{"formula": "HZO (HfZrO4)", "sg": "Pc", "case": "N(O), O site, 2 Hf + 2 Zr neighbours at a mean 2.19 Å, net moment 1 μB at charge 0 and 0 μB at charge -1, metastable form at charge 0", "xc": "r2SCAN", "remark": "one charge is never the lowest (negative U); this method missed its lab check", "transition level above valence band (0/-1) [eV]": 0.86, "transition level below conduction band (0/-1) [eV]": 3.60}
{"formula": "interstitial H near the interface of pseudomorphic In0.5Ga0.5As on InP(001)", "case": "3.1 Å into the In0.5Ga0.5As from interface 1, bonded to 1 As at charge +1, bonded to 1 Ga at charge -1", "xc": "HSE06", "remark": "one site in one model; one charge is only metastable; its depth differs with its charge; this method missed its lab check; includes rebonding", "mass-weighted displacement ΔQ between the charge states (+1/-1) [amu^½ Å]": 12.4}
{"formula": "hexagonal boron nitride", "case": "Mg(B)-Mg(B), at the measured lattice, charge -2, atom: N with 2 B at 1.41 to 1.54 Å and 2 Mg at 1.95 to 2.00 Å, part of the defect", "xc": "r2SCAN", "Bader charge of N (ground state) [e]": -2.23, "change in the Bader charge of N (from the perfect crystal) [e]": -0.01}
{"formula": "amorphous Ga-Zn oxide (Ga:Zn = 1:5)", "case": "Ga atom (bonded to 4 O; 3.08 Å from the defect) at an O vacancy (charge +2; the missing O was bonded to 1 Ga and 3 Zn; nearest metals Zn at 2.3 Å, Zn at 2.4 Å, Zn at 2.5 Å, Ga at 3.1 Å and Zn at 3.4 Å)", "xc": "r2SCAN", "remark": "not checked against measurements; a learned potential made the glass; includes a lasting rearrangement of the glass; without the cell's charged background, about 0.2 eV higher per unit of positive charge; with the core hole its sign may differ", "initial-state Ga 1s binding-energy shift (relative to its element's mean in the defect-free film) [eV]": 0.30, "initial-state Ga 1s binding-energy shift (relative to the same atom without the defect) [eV]": 0.26}
{"formula": "chlorine-terminated Ge(001)-2×1 surface", "case": "reaction AsH3(g) + Cl* → AsH2* + HCl(g) (exchange with a surface group; the two bonds swap partners) at a surface Ge atom, in-plane supercell area 2.56 nm²", "xc": "r²SCAN+rVV10", "remark": "not checked against measurements; a higher saddle may lie on the way; the saddle covers only a later part of the step", "activation barrier (from the adsorbed state) [eV]": 0.61, "transition-state energy (relative to the separated reactants) [eV]": 0.47, "overall barrier (largest rise from any state to a later one, desorption included) [eV]": 0.61}
{"formula": "Ta4N3", "sg": "I4/mmm", "case": "C(i), most favorable C site, 6-fold coordinated by Ta, μ_C = μ(diamond)", "xc": "RPBE on rescaled r²SCAN geometries", "remark": "not checked against measurements", "solution energy (without zero-point energy) [eV]": -0.38}
{"formula": "product complex of the gas-phase protolysis Ru(acac)2(CO)2 + HI → Ru(acac)I(CO)2 + Hacac", "case": "singlet; Hacac: acetylacetone (enol), acac: acetylacetonate", "xc": "r²SCAN-D4//ωB97X-D3(BJ)", "remark": "not checked against measurements", "enthalpy at 298 K relative to the separated reactants [kJ/mol]": -72.1}
{"formula": "H_i defect in amorphous In-Mg oxide, cation ratio In:Mg = 5:1", "case": "hydroxyl O bridging two Mg at 2.07 and 2.41 Å and one In at 2.22 Å, 2.03 Å between H and the next-closest O, defect in the +1 state", "xc": "r2SCAN", "remark": "a learned potential made the glass; this method's wavenumbers just missed their lab check", "harmonic O-H stretch wavenumber [cm-1]": 3442, "O-H bond length [Å]": 0.982, "Bader charge of H [e]": 0.58}